First-principles data

the AgSiTeO6(0 0 1) surface (C2/c, monoclinic) (half a plane of Ag termination above 3 O, from the bulk band edges) was studied in HSE06 hybrid DFT, where its IP equals 8.1 eV.

the ordered Cd0.5Zn0.5S(0 0 1) surface (P-4m2, tetragonal) (half a plane of Zn termination above S, from the bulk band edges) was studied in r2SCAN meta-GGA, where its IP equals 5.9 eV.

Within r2SCAN meta-GGA, the ordered In0.75Al1.25O3(1 1 0) surface (Ia-3d, cubic) (half a plane of Al termination above O, from the bulk band edges) is found to have an IP of 7.6 eV.

Within HSE06 hybrid DFT, the (110) surface of ZnAlON (Pmc21) (ending in ZnAlON over ZnAlON, from the bulk band edges) is found to have an IP of 6.5 eV.

Within r2SCAN+rVV10, a (0 0 1)-oriented surface of copper(II) trifluoromethanesulfonate (CuC2S2O6F6) (P-1, triclinic) (2 F termination above F, from the bulk band edges) is found to have an IP of 6.9 eV.

the Bi2Pd(SeO3)4(1 0 0) surface (P21/c, monoclinic) (O termination above BiO, from the bulk band edges) was studied in HSE06 hybrid DFT, where its IP equals 7.6 eV.

the Sr5Co2N4(1 1 0) surface (P4/ncc, tetragonal) (half a plane of Sr termination above CoN2, from the bulk band edges) was studied in r2SCAN meta-GGA, where its IP equals 3.1 eV.

the In7Te10(10-11) surface (R32, rhombohedral) (InTe0.5 (out of In2Te2) termination above InTe2, In, Te, In, 2 Te, In, In, Te, Te, Te, Te, Te, In, In, 2 Te, In, Te, In, InTe2, In2Te2 and Te, from the bulk band edges) was studied in HSE06 hybrid DFT, where its IP equals 5.4 eV.